Relaxed structures from a DFT study of a Si vacancy near the interface of Si2N2O on Si(001)

They can include metastable forms and reference structures, such as a clean host or a free molecule. Learned potentials proposed many of the starting structures, and made any amorphous part.

A periodic cell (H8N50O25Si160, charge +1, net moment 1 μB), relaxed in r2SCAN:
243
Lattice="11.5491 0 0 0 11.5491 0 -0.0578 0.2343 28.0609" pbc="T T T"
N 11.326 0.21 0.135
O 7.372 7.562 0.11
N 3.498 3.313 0.338
Si 9.518 3.887 0.743
Si 6.544 11.468 0.664
Si 1.367 0.319 0.9
Si 5.096 3.692 0.906
Si 5.897 7.668 0.88
Si 1.365 7.783 0.909
Si 9.707 0.082 0.975
Si 10.472 7.81 1.01
Si 2.079 4.012 1.137
Si 5.809 1.815 2.108
Si 9.62 5.865 2.096
Si 5.953 9.664 2.132
Si 1.88 9.81 2.071
Si 5.579 5.72 2.175
Si 9.533 2.044 2.268
Si 9.753 9.677 2.275
Si 1.655 2.085 2.419
Si 1.915 5.981 2.362
Si 3.879 9.776 3.412
Si 3.792 1.936 3.505
Si 7.633 5.824 3.462
Si 7.618 2.003 3.604
Si 11.468 5.791 3.624
Si 7.778 9.636 3.598
Si 3.817 5.943 3.696
Si 0.077 9.758 3.655
Si 11.355 2.057 3.775
Si 3.804 0.07 4.917
Si 7.676 0.052 4.937
Si 3.805 3.907 4.906
Si 7.652 3.953 4.928
Si 7.658 7.72 4.938
Si 3.838 7.907 4.943
Si 11.492 0.091 5.049
Si 11.508 7.777 4.963
Si 11.451 3.968 5.091
Si 1.901 0.101 6.34
Si 5.734 0.088 6.287
Si 1.897 3.932 6.334
Si 5.719 3.962 6.289
Si 1.897 7.809 6.323
Si 5.741 7.828 6.329
Si 9.565 7.769 6.345
Si 9.55 0.067 6.368
Si 9.514 3.962 6.396
Si 1.882 2.022 7.709
Si 5.73 2.032 7.652
Si 9.542 2.003 7.715
Si 1.89 5.869 7.698
Si 5.699 5.876 7.679
Si 1.866 9.73 7.707
Si 9.534 9.705 7.734
Si 5.728 9.752 7.699
Si 9.534 5.876 7.764
Si 3.816 2.048 9.043
Si 7.618 2.016 9.073
Si 11.48 2.018 9.06
Si 3.8 5.861 9.079
Si 7.583 5.869 9.111
Si 11.495 5.878 9.084
Si 11.488 9.737 9.073
Si 3.801 9.756 9.069
Si 7.609 9.756 9.11
Si 3.8 0.16 10.434
Si 11.445 3.932 10.437
Si 3.807 7.811 10.399
Si 7.592 7.821 10.444
Si 11.498 7.826 10.448
Si 7.59 0.138 10.497
Si 11.485 0.113 10.456
Si 3.78 3.932 10.463
Si 7.584 3.908 10.474
Si 9.545 0.147 11.813
Si 1.888 0.191 11.807
Si 1.814 3.936 11.792
Si 9.518 3.969 11.833
Si 1.916 7.847 11.777
Si 5.677 7.792 11.821
Si 9.531 7.862 11.773
Si 5.653 0.146 11.898
Si 5.668 3.826 11.886
Si 5.743 5.807 13.112
Si 1.85 5.891 13.084
Si 9.54 5.96 13.134
Si 1.963 9.808 13.121
Si 9.497 2.041 13.222
Si 5.625 9.731 13.182
Si 9.491 9.777 13.167
Si 1.784 2.076 13.266
Si 5.556 1.964 13.463
Si -0.005 9.866 14.322
Si 3.799 5.64 14.373
Si 11.488 6.065 14.447
Si 7.631 5.915 14.519
Si 7.508 9.751 14.533
Si 11.392 2.13 14.636
Si 7.632 1.984 14.679
Si 3.785 9.672 14.663
Si 3.479 1.937 14.927
Si 3.814 7.529 15.617
Si 0.056 8.068 15.76
Si 7.842 4.024 15.892
Si 0.008 4.222 15.858
Si 7.516 7.845 15.886
Si -0.027 11.613 15.854
Si 3.781 4.005 16.073
Si 7.525 11.562 16.054
Si 2.196 0.41 16.675
Si 9.592 8.245 16.921
Si 5.918 3.77 17.144
Si 2.028 7.725 17.073
Si 5.467 8.046 17.173
Si 4.026 10.039 17.234
Si 9.518 11.176 17.197
Si 9.763 4.464 17.331
Si 1.837 4.621 17.324
O 9.508 1.084 18.007
N 2.595 9.172 17.984
N 6.153 2.255 18.079
N 1.783 6.236 18.055
N 9.217 9.631 18.072
Si 6.308 0.534 18.188
H 10.088 3.402 18.3
N 1.985 0.823 18.377
N 4.715 11.31 18.373
Si 9.849 6.593 18.47
O 1.54 3.562 18.551
N 6.308 4.68 18.614
O 5.267 7.203 18.6
N 8.357 7.171 19.139
Si 3.419 0.393 19.334
Si 8.87 1.468 19.424
Si 1.774 2.227 19.412
Si 6.657 3.212 19.417
Si 5.515 5.879 19.489
Si 8.443 8.867 19.46
N 11.139 7.037 19.623
Si 2.029 9.355 19.588
N 7.45 0.482 19.659
Si 1.213 6.491 19.694
O 0.418 9.583 19.842
N 8.258 3.014 19.913
H 7.981 6.688 19.948
N 3.434 1.996 19.955
O 6.948 9.347 20.011
N 4.147 5.063 20.107
N 2.263 7.809 20.38
N 2.84 10.66 20.411
O 10.074 1.101 20.452
Si 11.071 8.443 20.624
Si 4.158 3.334 20.702
O 5.757 3.015 20.779
N 1.363 5.273 20.84
N 0.809 2.441 20.909
O 6.395 6.255 20.89
N 9.459 8.889 20.869
Si 3.014 5.389 21.325
Si 7.44 0.35 21.401
Si 6.055 9.494 21.369
Si 10.843 2.008 21.551
Si 8.431 3.25 21.626
N 4.847 8.32 21.613
O 10.047 3.437 21.765
Si 1.335 3.833 21.8
N 5.949 11.13 21.836
N 3.054 3.771 21.902
Si 3.14 8.01 21.87
H 7.728 4.426 22.119
O 0.097 8.239 22.14
Si 2.533 10.807 22.099
Si 5.944 7.109 22.19
N 8.608 10.97 22.248
N 7.987 1.741 22.382
Si 8.873 9.333 22.386
N 7.159 8.553 22.538
N 3.067 6.486 22.624
O 1.134 11.416 22.632
O 3.621 0.207 22.748
N 2.672 9.29 22.868
N 10.733 1.319 23.148
Si 5.151 0.326 23.179
Si 9.08 0.695 23.329
N 5.182 2.031 23.355
N 0.789 4.199 23.45
H 6.053 2.531 23.48
H 6.88 8.821 23.491
N 5.421 6.191 23.552
Si 11.19 8.074 23.689
Si 0.81 0.975 23.801
N 9.803 9.144 23.843
N 2.174 2.045 23.949
O 7.955 6.183 23.896
N 10.575 6.516 23.917
Si 3.777 5.868 24.089
Si 3.851 2.523 24.292
Si 11.34 5.101 24.429
N 3.471 4.222 24.479
Si 2.28 9.376 24.538
Si 1.858 3.579 24.673
Si 6.583 5.884 24.708
Si 9.249 5.985 24.828
N 0.978 8.219 24.772
H 1.9 10.727 24.826
N 5.465 11.317 24.756
N 8.519 11.552 24.844
N 9.874 4.385 25.022
H 5.23 10.375 25.049
O 6.697 4.378 25.23
Si 9.202 10.026 25.227
O 0.532 0.589 25.361
N 3.255 6.727 25.479
O 3.529 9.256 25.634
N 0.684 5.55 25.879
Si 1.545 6.994 25.878
O 6.431 7.018 25.861
N 4.109 1.985 25.954
O 8.043 9.141 25.967
Si 5.424 0.909 26.056
N 6.86 1.898 26.138
Si 8.273 0.95 26.343
N 9.803 1.727 26.276
N 1.598 3.188 26.339
O 8.944 6.696 26.26
O 10.366 10.462 26.276
Si 9.767 3.426 26.445
Si 10.976 0.447 26.508
Si 6.903 3.548 26.636
Si 7.708 7.7 26.619
Si 3.576 7.965 26.65
Si 2.934 2.394 27.143
Si 0.804 4.413 27.255
N 8.382 3.83 27.398
N 1.996 7.743 27.374
O 5.461 11.583 27.435
O 5.767 4.191 27.541
N 10.793 3.981 27.69
O 4.732 8.092 27.733
H 9.997 8.219 27.665
O 2.402 0.98 27.796
N 8.154 0.263 27.982

A periodic cell (H8N50O25Si160, charge +1, net moment 1 μB), relaxed in r2SCAN:
243
Lattice="11.5491 0 0 0 11.5491 0 -0.0578 0.2343 28.0609" pbc="T T T"
N 11.337 0.205 0.134
O 7.356 7.554 0.121
N 3.502 3.302 0.337
Si 6.549 11.47 0.686
Si 9.522 3.88 0.755
Si 1.38 0.309 0.892
Si 5.097 3.688 0.911
Si 5.878 7.667 0.88
Si 1.367 7.772 0.913
Si 9.717 0.075 0.973
Si 10.479 7.801 1.002
Si 2.084 4.003 1.135
Si 5.826 1.815 2.113
Si 9.63 5.861 2.09
Si 5.959 9.658 2.135
Si 1.897 9.802 2.058
Si 5.581 5.716 2.172
Si 9.546 2.034 2.266
Si 9.765 9.668 2.264
Si 1.674 2.072 2.411
Si 1.927 5.971 2.357
Si 7.643 5.82 3.449
Si 3.891 9.769 3.406
Si 3.809 1.927 3.498
Si 7.637 1.997 3.603
Si 11.482 5.781 3.608
Si 7.793 9.627 3.587
Si 0.095 9.751 3.635
Si 3.827 5.935 3.692
Si 11.374 2.041 3.761
Si 7.699 0.041 4.926
Si 3.824 0.061 4.908
Si 3.828 3.896 4.891
Si 7.677 3.95 4.914
Si 7.683 7.711 4.924
Si 11.538 7.771 4.934
Si 3.862 7.899 4.933
Si 11.516 0.079 5.032
Si 11.479 3.955 5.063
Si 1.922 0.09 6.324
Si 5.758 0.075 6.272
Si 9.578 0.058 6.349
Si 1.919 3.919 6.306
Si 5.745 3.953 6.268
Si 1.92 7.801 6.301
Si 5.77 7.816 6.314
Si 9.604 7.766 6.31
Si 9.55 3.955 6.365
Si 5.76 2.023 7.626
Si 1.908 2.016 7.684
Si 9.579 2.001 7.684
Si 1.919 5.855 7.66
Si 5.737 5.862 7.661
Si 9.595 5.873 7.715
Si 1.895 9.719 7.686
Si 5.762 9.739 7.681
Si 9.576 9.692 7.705
Si 3.844 2.041 9.01
Si 7.656 2.016 9.032
Si 11.512 2.014 9.035
Si 3.82 5.848 9.039
Si 7.66 5.859 9.049
Si 3.831 9.739 9.043
Si -0.009 5.869 9.057
Si 7.657 9.74 9.075
Si 11.523 9.726 9.056
Si 7.655 0.133 10.438
Si 11.526 0.109 10.426
Si 3.836 0.15 10.391
Si 3.812 3.926 10.425
Si 7.668 3.918 10.419
Si 11.489 3.927 10.415
Si -0.002 7.809 10.426
Si 3.823 7.787 10.363
Si 7.654 7.789 10.387
Si 5.727 7.742 11.723
Si 9.579 7.823 11.736
Si 5.721 0.146 11.804
Si 9.594 0.139 11.786
Si 1.929 0.182 11.773
Si 1.854 3.927 11.771
Si 5.745 3.901 11.781
Si 9.575 3.924 11.828
Si 1.952 7.848 11.778
Si 5.704 9.684 13.008
Si 5.74 5.824 13.111
Si 1.868 5.877 13.074
Si 9.533 5.919 13.104
Si 2.002 9.823 13.118
Si 9.555 9.751 13.102
Si 1.874 2.054 13.244
Si 5.741 2.045 13.266
Si 9.633 1.996 13.255
Si 0.016 9.841 14.321
Si 3.792 5.7 14.41
Si 11.472 5.986 14.402
Si 7.549 9.696 14.392
Si 7.629 5.904 14.517
Si 3.93 9.67 14.524
Si 7.705 1.995 14.623
Si 3.785 2.12 14.612
Si -0.007 2.037 14.717
Si 3.67 7.617 15.652
Si 11.464 7.987 15.677
Si 7.843 4.011 15.901
Si 0.02 4.178 15.862
Si 7.43 7.858 15.854
Si 7.459 11.507 15.873
Si 0.035 11.487 15.973
Si 3.81 4.016 16.071
Si 4.595 10.433 16.717
Si 9.485 8.251 16.903
N 6.061 11.427 17.009
Si 1.792 7.772 17.061
Si 5.349 8.113 17.145
Si 5.916 3.828 17.182
Si 9.406 11.161 17.189
Si 9.77 4.464 17.334
Si 1.823 4.58 17.333
Si 2.086 10.976 17.276
O 9.317 1.078 17.983
N 1.714 6.23 18.033
N 1.934 9.314 17.98
N 9.138 9.63 18.087
N 6.119 2.375 18.194
H 10.075 3.402 18.314
N 2.125 0.637 18.53
Si 5.997 0.699 18.543
O 1.571 3.439 18.508
Si 9.822 6.625 18.461
N 6.305 4.813 18.613
O 5.202 7.33 18.615
N 8.329 7.169 19.158
Si 8.778 1.511 19.43
Si 1.815 2.128 19.428
Si 3.651 0.4 19.455
Si 6.649 3.378 19.481
Si 5.459 5.983 19.482
Si 8.395 8.862 19.49
N 11.127 7.144 19.584
Si 1.173 6.521 19.673
Si 1.916 9.402 19.682
N 7.355 0.555 19.754
N 3.449 2.035 20.011
N 8.24 3.078 19.952
H 7.976 6.673 19.97
O 6.905 9.371 20.041
N 4.091 5.137 20.078
O 0.38 9.715 20.178
O 10.021 1.128 20.413
N 2.25 7.826 20.355
N 2.97 10.595 20.462
Si 4.136 3.414 20.706
Si 11.018 8.46 20.702
O 5.746 3.18 20.84
N 1.3 5.288 20.811
N 0.804 2.418 20.896
O 6.347 6.309 20.891
N 9.395 8.866 20.913
Si 2.95 5.431 21.304
Si 6.025 9.512 21.41
Si 7.42 0.382 21.473
Si 10.833 1.987 21.526
Si 8.448 3.274 21.669
N 4.814 8.346 21.656
O 10.068 3.432 21.772
Si 1.298 3.839 21.776
N 3.016 3.825 21.892
Si 3.108 8.025 21.872
N 5.935 11.143 21.893
Si 2.553 10.785 22.13
H 7.772 4.458 22.178
Si 5.909 7.13 22.215
O 0.046 8.12 22.184
N 8.597 10.983 22.274
N 7.992 1.768 22.431
Si 8.83 9.339 22.424
N 3.031 6.5 22.617
N 7.121 8.57 22.581
O 1.155 11.443 22.603
N 2.597 9.264 22.89
O 3.619 11.684 22.88
N 10.735 1.303 23.13
Si 5.154 0.315 23.247
Si 9.088 0.701 23.356
N 5.169 2.022 23.363
N 0.766 4.199 23.442
H 6.035 2.536 23.458
H 6.834 8.837 23.531
N 5.394 6.191 23.559
Si 11.146 8.04 23.731
Si 0.815 0.981 23.784
N 2.173 2.054 23.939
O 7.929 6.181 23.915
N 9.782 9.137 23.863
N 10.531 6.491 23.961
Si 3.747 5.871 24.078
Si 3.843 2.527 24.297
Si 11.31 5.078 24.439
N 3.458 4.226 24.474
Si 2.221 9.356 24.558
Si 1.845 3.584 24.664
Si 6.553 5.89 24.721
N 0.933 8.193 24.808
H 1.806 10.695 24.84
N 5.499 11.309 24.814
Si 9.212 5.951 24.858
N 8.522 11.549 24.864
N 9.848 4.353 25.034
H 5.193 10.387 25.109
O 6.685 4.385 25.247
Si 9.201 10.021 25.249
O 0.523 0.609 25.347
N 3.235 6.728 25.472
O 3.485 9.262 25.643
N 0.674 5.521 25.881
Si 1.528 6.97 25.891
O 6.404 7.036 25.863
N 4.111 1.99 25.955
O 8.051 9.133 25.996
Si 5.427 0.92 26.088
N 6.863 1.903 26.155
N 9.801 1.715 26.291
N 1.597 3.176 26.334
O 8.905 6.659 26.29
O 10.38 10.455 26.281
Si 8.269 0.945 26.359
Si 10.983 0.444 26.507
Si 9.76 3.409 26.464
Si 6.903 3.552 26.649
Si 7.689 7.692 26.632
Si 3.557 7.962 26.649
Si 2.933 2.389 27.14
Si 0.803 4.391 27.258
N 8.38 3.82 27.418
N 1.988 7.718 27.382
O 5.446 11.608 27.475
O 5.767 4.201 27.551
N 10.793 3.965 27.7
O 4.715 8.098 27.731
H 10.01 8.199 27.653
O 2.409 0.969 27.785
N 8.153 0.255 27.993

A periodic cell (H8N50O25Si160), relaxed in r2SCAN:
243
Lattice="11.5491 0 0 0 11.5491 0 -0.0578 0.2343 28.0609" pbc="T T T"
N 11.328 0.207 0.133
O 7.369 7.564 0.11
N 3.5 3.311 0.339
Si 9.519 3.883 0.748
Si 6.544 11.467 0.662
Si 1.369 0.318 0.897
Si 5.098 3.691 0.908
Si 5.894 7.67 0.879
Si 1.367 7.782 0.91
Si 9.708 0.079 0.973
Si 10.475 7.807 1.01
Si 2.082 4.01 1.14
Si 5.811 1.812 2.106
Si 9.623 5.862 2.096
Si 5.953 9.663 2.132
Si 1.883 9.81 2.072
Si 5.58 5.72 2.174
Si 9.535 2.039 2.268
Si 9.755 9.674 2.273
Si 1.659 2.081 2.418
Si 1.918 5.979 2.363
Si 3.881 9.773 3.413
Si 3.795 1.931 3.505
Si 7.634 5.821 3.461
Si 7.62 1.996 3.603
Si 11.471 5.787 3.623
Si 7.78 9.632 3.596
Si 3.82 5.939 3.697
Si 0.079 9.755 3.654
Si 11.359 2.051 3.773
Si 7.679 0.047 4.937
Si 3.807 0.066 4.919
Si 3.809 3.902 4.906
Si 7.654 3.947 4.924
Si 7.661 7.715 4.937
Si 3.842 7.903 4.944
Si 11.496 0.086 5.049
Si 11.512 7.773 4.961
Si 11.456 3.962 5.088
Si 1.903 0.095 6.342
Si 5.738 0.082 6.289
Si 1.9 3.926 6.332
Si 5.724 3.955 6.288
Si 1.9 7.803 6.324
Si 5.745 7.822 6.33
Si 9.57 7.763 6.342
Si 9.554 0.06 6.367
Si 9.518 3.953 6.387
Si 1.886 2.017 7.711
Si 5.734 2.026 7.654
Si 9.546 1.998 7.712
Si 1.894 5.862 7.697
Si 5.704 5.868 7.678
Si 1.87 9.724 7.709
Si 5.732 9.746 7.701
Si 9.539 9.698 7.732
Si 9.54 5.864 7.754
Si 3.82 2.041 9.045
Si 7.625 2.008 9.072
Si 11.482 2.012 9.06
Si 3.804 5.852 9.077
Si 7.595 5.858 9.102
Si 11.495 5.866 9.079
Si 3.805 9.748 9.071
Si 7.616 9.747 9.11
Si 11.49 9.729 9.074
Si 3.803 0.152 10.436
Si 11.451 3.926 10.44
Si 3.812 7.799 10.397
Si 7.604 7.804 10.434
Si 11.501 7.812 10.442
Si 7.595 0.13 10.496
Si 11.488 0.107 10.454
Si 3.785 3.925 10.465
Si 7.59 3.902 10.472
Si 9.549 0.141 11.815
Si 1.887 0.179 11.806
Si 1.82 3.924 11.798
Si 9.521 3.962 11.834
Si 1.914 7.838 11.769
Si 5.695 7.776 11.805
Si 9.538 7.857 11.773
Si 5.661 0.133 11.896
Si 5.676 3.815 11.886
Si 5.744 5.798 13.11
Si 1.864 5.884 13.085
Si 9.543 5.954 13.135
Si 1.98 9.788 13.108
Si 9.505 2.036 13.227
Si 5.632 9.704 13.157
Si 9.503 9.773 13.174
Si 1.801 2.063 13.271
Si 5.549 1.957 13.459
Si 0.016 9.864 14.323
Si 3.808 5.643 14.392
Si 11.495 6.057 14.442
Si 7.63 5.926 14.52
Si 7.505 9.748 14.525
Si 11.403 2.114 14.636
Si 3.806 9.699 14.63
Si 7.629 1.981 14.673
Si 3.49 1.873 14.933
Si 3.817 7.56 15.591
Si 0.055 8.058 15.755
Si 7.837 4.028 15.882
Si 0.013 4.21 15.852
Si 7.48 7.854 15.896
Si 0.005 11.608 15.867
Si 3.777 3.972 16.053
Si 7.515 11.561 16.056
Si 2.227 0.339 16.753
Si 9.577 8.248 16.901
Si 5.912 3.775 17.135
Si 2.031 7.714 17.065
Si 5.418 8.134 17.183
Si 3.878 10.178 17.165
Si 9.522 11.182 17.185
Si 9.761 4.466 17.318
Si 1.843 4.606 17.323
O 9.511 1.086 18.01
N 1.784 6.223 18.048
N 2.568 9.137 17.985
N 6.165 2.269 18.08
N 9.218 9.634 18.066
Si 6.294 0.542 18.192
H 10.079 3.409 18.295
N 1.95 0.837 18.434
N 4.719 11.341 18.398
Si 9.846 6.599 18.452
O 1.534 3.574 18.57
N 6.297 4.697 18.605
O 5.249 7.231 18.594
N 8.358 7.173 19.137
Si 3.417 0.411 19.347
Si 8.87 1.481 19.421
Si 1.764 2.239 19.435
Si 6.654 3.234 19.412
Si 8.443 8.87 19.448
Si 5.502 5.904 19.469
N 11.139 7.042 19.611
Si 2.026 9.351 19.582
N 7.456 0.495 19.665
Si 1.212 6.49 19.681
N 8.255 3.029 19.917
H 7.987 6.69 19.947
O 0.419 9.59 19.869
N 3.426 2.013 19.981
O 6.951 9.353 20.011
N 4.141 5.083 20.104
N 2.259 7.805 20.385
N 2.845 10.653 20.415
O 10.072 1.128 20.459
Si 11.068 8.44 20.621
Si 4.156 3.356 20.702
O 5.757 3.042 20.78
N 1.356 5.287 20.848
N 0.804 2.462 20.937
O 6.385 6.27 20.881
N 9.456 8.889 20.866
Si 3.009 5.409 21.321
Si 7.442 0.358 21.397
Si 6.051 9.502 21.36
Si 10.835 2.032 21.562
Si 8.419 3.259 21.628
N 4.84 8.333 21.621
O 10.032 3.456 21.787
Si 1.339 3.853 21.81
N 5.952 11.136 21.837
N 3.059 3.797 21.911
Si 3.132 8.018 21.869
H 7.709 4.428 22.128
O 0.086 8.223 22.142
Si 2.527 10.807 22.094
Si 5.938 7.119 22.182
N 8.61 10.976 22.249
N 7.981 1.747 22.388
Si 8.869 9.337 22.378
N 7.155 8.559 22.535
N 3.064 6.498 22.629
O 1.132 11.425 22.634
O 3.617 0.194 22.766
N 2.655 9.292 22.87
Si 5.151 0.325 23.177
N 10.729 1.331 23.156
Si 9.077 0.701 23.328
N 5.18 2.03 23.354
H 6.05 2.537 23.449
N 0.793 4.213 23.464
N 5.42 6.196 23.549
H 6.874 8.829 23.485
Si 11.184 8.073 23.689
Si 0.807 0.985 23.798
N 9.8 9.146 23.841
O 7.956 6.186 23.9
N 10.571 6.517 23.93
N 2.175 2.052 23.95
Si 3.775 5.873 24.086
Si 3.853 2.528 24.287
Si 11.34 5.106 24.443
N 3.476 4.226 24.488
Si 2.27 9.377 24.537
Si 1.863 3.583 24.676
Si 6.58 5.89 24.705
Si 9.246 5.983 24.835
N 0.971 8.217 24.777
H 1.88 10.723 24.835
N 5.471 11.319 24.756
N 8.518 11.554 24.845
N 9.874 4.384 25.031
H 5.223 10.38 25.049
O 6.698 4.385 25.235
Si 9.203 10.027 25.222
O 0.533 0.601 25.361
N 3.253 6.728 25.482
O 3.525 9.26 25.631
N 0.677 5.557 25.897
Si 1.543 6.997 25.882
O 6.428 7.024 25.859
N 4.11 1.987 25.953
O 8.048 9.142 25.971
Si 5.425 0.911 26.052
N 6.861 1.901 26.139
Si 8.271 0.949 26.342
N 9.802 1.726 26.281
N 1.6 3.194 26.342
O 8.937 6.691 26.268
O 10.369 10.462 26.27
Si 10.977 0.448 26.505
Si 9.767 3.424 26.451
Si 6.904 3.551 26.636
Si 7.705 7.702 26.619
Si 3.574 7.97 26.648
Si 2.936 2.395 27.142
Si 0.804 4.413 27.262
N 8.382 3.829 27.403
N 1.997 7.749 27.376
O 5.462 11.585 27.433
O 5.768 4.192 27.543
N 10.794 3.974 27.697
O 4.731 8.097 27.731
H 10.002 8.215 27.664
O 2.403 0.98 27.793
N 8.153 0.26 27.981

A periodic cell (H8N50O25Si160, charge -2), relaxed in r2SCAN:
243
Lattice="11.5491 0 0 0 11.5491 0 -0.0578 0.2343 28.0609" pbc="T T T"
O 7.331 7.466 0.079
N 11.316 0.209 0.152
N 3.491 3.309 0.351
Si 9.489 3.885 0.725
Si 6.524 11.466 0.665
Si 1.373 0.308 0.882
Si 5.09 3.671 0.929
Si 5.873 7.605 0.863
Si 1.355 7.735 0.907
Si 9.69 0.068 0.976
Si 10.463 7.764 1.01
Si 2.063 3.991 1.14
Si 1.886 9.777 2.039
Si 5.802 1.777 2.113
Si 9.613 5.823 2.111
Si 5.95 9.617 2.098
Si 5.578 5.677 2.2
Si 9.517 2.025 2.253
Si 9.744 9.643 2.255
Si 1.661 2.05 2.413
Si 1.914 5.944 2.372
Si 3.884 9.717 3.391
Si 3.793 1.874 3.499
Si 7.631 5.75 3.488
Si 7.616 1.936 3.603
Si 11.473 5.729 3.625
Si 7.772 9.573 3.582
Si 0.081 9.709 3.625
Si 3.814 5.882 3.71
Si 11.353 1.997 3.752
Si 3.816 3.829 4.898
Si 7.654 3.856 4.95
Si 7.67 7.657 4.936
Si 11.526 7.725 4.938
Si 3.851 7.851 4.935
Si 3.81 11.549 4.906
Si 7.685 11.533 4.938
Si 11.504 11.58 5.032
Si 11.47 3.892 5.077
Si 1.916 3.822 6.318
Si 5.71 3.851 6.304
Si 1.912 7.741 6.306
Si 5.752 7.75 6.326
Si 9.595 7.699 6.324
Si 1.912 11.562 6.332
Si 5.737 11.553 6.286
Si 9.546 3.854 6.386
Si 9.572 11.539 6.363
Si 1.926 5.769 7.637
Si 1.908 1.919 7.718
Si 5.692 1.917 7.694
Si 9.612 1.909 7.741
Si 5.712 5.779 7.66
Si 9.584 5.779 7.711
Si 1.885 9.647 7.708
Si 9.584 9.624 7.721
Si 5.729 9.67 7.699
Si 7.641 1.97 9.024
Si 0.002 5.738 9.016
Si 3.807 5.746 9.046
Si 7.637 5.804 9.039
Si 0.015 1.838 9.131
Si 3.771 1.843 9.146
Si 3.811 9.641 9.088
Si 11.522 9.626 9.091
Si 7.644 9.69 9.062
Si 7.638 0.097 10.411
Si 0.006 3.818 10.417
Si 3.785 3.818 10.438
Si 7.65 3.873 10.423
Si 0.065 7.647 10.372
Si 3.745 7.671 10.376
Si 7.633 7.741 10.373
Si 0.104 11.472 10.588
Si 3.672 11.476 10.61
Si 9.626 7.732 11.622
Si 5.686 7.727 11.696
Si 9.595 11.635 11.711
Si 5.712 0.103 11.768
Si 5.714 3.867 11.796
Si 9.611 3.88 11.764
Si 1.908 7.911 11.819
Si 1.885 3.781 11.859
Si 1.863 11.057 12.443
Si 1.915 5.866 13.023
Si 9.575 5.866 13.041
Si 5.662 9.678 12.996
Si 9.626 9.662 12.951
Si 5.731 5.823 13.1
Si 9.659 1.97 13.169
Si 1.875 1.837 13.307
Si 5.696 2.001 13.253
Si 0.141 10.04 14.031
Si 3.582 9.911 14.085
Si 7.653 9.546 14.18
Si 11.516 6.05 14.337
Si 7.671 5.794 14.442
Si 7.725 1.952 14.498
Si 3.811 5.872 14.462
Si 3.771 2.039 14.729
Si 11.513 2.086 14.702
Si 3.71 7.965 15.542
Si 0.047 8.16 15.478
Si 7.653 11.386 15.557
Si 7.599 7.77 15.708
Si -0.005 4.253 15.813
Si 7.82 3.907 15.872
Si 3.796 11.477 15.86
Si 11.417 11.525 15.886
Si 3.811 4.082 16.058
Si 9.608 8.304 16.802
Si 5.828 10.726 16.843
Si 1.848 7.934 16.996
Si 5.605 8.223 16.956
Si 9.37 11.174 17.117
Si 5.892 3.712 17.187
Si 1.815 11.155 17.201
Si 9.739 4.47 17.281
Si 1.797 4.692 17.278
N 1.891 9.493 17.945
O 9.277 1.063 17.97
N 1.681 6.365 17.97
N 9.121 9.64 18.006
N 6.075 2.234 18.243
H 10.075 3.438 18.289
O 5.269 7.292 18.336
Si 9.798 6.649 18.365
O 1.497 3.561 18.468
N 1.92 0.7 18.574
N 6.306 4.734 18.595
Si 6.15 0.526 18.674
N 8.277 7.208 18.995
Si 1.721 2.247 19.374
Si 5.48 6.024 19.351
Si 8.304 8.891 19.408
Si 8.839 1.496 19.452
Si 6.63 3.306 19.476
Si 1.116 6.601 19.621
N 11.022 7.092 19.592
Si 1.653 9.493 19.642
N 4.852 11.251 19.576
Si 3.308 0.38 19.669
N 7.492 0.508 19.845
H 7.933 6.693 19.8
N 3.362 2.087 19.939
O 6.815 9.411 19.896
N 8.227 3.049 19.954
N 4.095 5.178 19.957
O 0.082 9.696 20.029
N 2.107 7.947 20.305
O 10.107 1.203 20.425
Si 4.106 3.454 20.622
N 2.518 10.664 20.578
N 1.324 5.36 20.744
Si 10.84 8.427 20.68
Si 5.507 10.041 20.701
O 5.697 3.169 20.822
O 6.258 6.524 20.762
N 0.793 2.529 20.905
N 9.219 8.815 20.895
Si 2.984 5.513 21.2
N 4.722 8.623 21.404
Si 7.488 0.358 21.555
Si 10.837 2.099 21.565
Si 8.417 3.286 21.664
Si 1.326 3.945 21.742
O 10.028 3.522 21.781
N 3.043 3.919 21.839
Si 3.069 8.159 21.771
N 6.023 11.153 21.959
H 7.673 4.452 22.119
Si 5.903 7.474 22.057
O -0.045 8.188 22.154
Si 2.413 10.8 22.249
N 8.706 10.996 22.31
Si 8.678 9.31 22.436
N 8.025 1.788 22.471
N 3.047 6.611 22.486
O 3.604 0.19 22.718
N 7.17 8.479 22.714
O 1.066 11.441 22.822
N 2.576 9.279 22.96
Si 5.131 0.333 23.193
N 10.742 1.443 23.19
Si 9.125 0.732 23.383
N 5.161 2.045 23.366
H 6.035 2.552 23.376
N 0.799 4.285 23.41
N 5.376 6.394 23.426
H 6.805 8.786 23.616
Si 11.084 8.076 23.715
O 7.934 6.058 23.846
Si 0.798 1.102 23.867
N 2.188 2.139 23.937
N 10.514 6.502 23.927
N 9.722 9.134 23.881
Si 3.765 5.988 23.954
Si 3.863 2.613 24.28
N 3.49 4.325 24.415
Si 11.303 5.104 24.408
Si 1.881 3.694 24.644
Si 6.51 5.976 24.586
Si 2.182 9.363 24.617
Si 9.193 5.939 24.809
N 0.867 8.215 24.816
N 5.404 11.36 24.791
H 1.758 10.694 24.935
N 8.512 11.573 24.882
N 9.86 4.351 25.005
H 5.224 10.411 25.09
O 6.532 4.485 25.228
Si 9.198 10.039 25.25
O 0.55 0.728 25.431
N 3.196 6.79 25.382
O 6.418 7.134 25.739
O 3.438 9.298 25.724
N 4.112 2.071 25.949
N 0.656 5.532 25.86
Si 1.497 6.984 25.854
Si 5.407 0.971 26.053
N 6.851 1.955 26.128
O 8.077 9.191 26.089
O 8.891 6.678 26.225
N 9.78 1.737 26.314
N 1.628 3.248 26.314
O 10.409 10.488 26.25
Si 8.245 0.977 26.356
Si 9.748 3.433 26.437
Si 10.967 0.476 26.528
Si 6.863 3.621 26.593
Si 7.682 7.708 26.586
Si 3.534 7.941 26.636
Si 2.927 2.425 27.129
Si 0.789 4.416 27.25
N 8.358 3.878 27.358
N 1.972 7.662 27.376
O 5.437 11.648 27.439
O 5.767 4.213 27.582
N 10.777 3.977 27.685
O 4.696 7.999 27.723
H 10.001 8.132 27.657
O 2.384 1.002 27.764
N 8.128 0.271 27.987
